| Crystal | Symmetry | Case | Functional | Result |
|---|---|---|---|---|
| Ti2As | I4/mmm | - | r2SCAN meta-GGA | bulk modulus 144 GPa |
| CuNi2O4 | #227 | - | r2SCAN meta-GGA | net magnetic moment 0.14 μB per atom |
| BaMgO2 | P3121 | - | r2SCAN meta-GGA | net magnetic moment 0.00 μB per atom |
| AcVO4 | #14 | - | r²SCAN+U | volume 14.9 Å³ per atom |
| TbAgGa2 | #63 | (131) surface plane | r2SCAN meta-GGA | work function 3.94 eV |
| GaMoO4 | I41md | - | r²SCAN+U | density 5.99 g/cm³; energy above competing phases 20 meV/atom |
| KTi4N5 | #166 | - | PBEsol+DMFT at 600 K | magnetic ions' share of the states at the poorer edge of the gap by DMFT, taken as 0 if there is no gap or a wide band sets it 0.00 % |
| NaCaBN2 | #119 | - | r2SCAN meta-GGA | net magnetic moment 0.00 μB per atom |
| antifluorite Mg2C | - | - | HSE06 hybrid DFT | calculated least direct gap 2.31 eV |
| Ti3H2 | #71 | - | r2SCAN meta-GGA | shear modulus 44 GPa; Young's modulus 118 GPa |
| C16 Zr2Ni | I4/mcm | - | r2SCAN meta-GGA | net magnetic moment 0.00 μB per atom |
| chalcopyrite-type LiPN2 | - | - | r²SCAN+rVV10 | formation energy -1.01 eV per atom |